First-principles data

PBEsol gives cubic KSrSb [F-43m, no. 216] a V/N of 41.1 A^3/atom.